Simulation summary

- NaAg3HfS4 [No. 44]: MS0 (remark: doubtful: it includes the strain energy of another functional's geometry) total-energy difference E − E(ordered P-43m) 46.91 meV/atom
- ScB3N4 [No. 215], P-42m atomic arrangement: r2SCAN meta-GGA (remark: doubtful: a label or description may not fit the structure that was computed) total-energy difference E − E(ordered P-43m) 0.000 meV/atom
- Au3TaSe4 [No. 111]: r2SCAN meta-GGA total-energy difference E − E(ordered P-43m) 135.4 meV/atom